Computed values

Rh (Fm-3m), intrinsic stacking fault on (111) | r2SCAN (remark: rough) | excess volume per unit fault area, ΔV/A 0.00 Å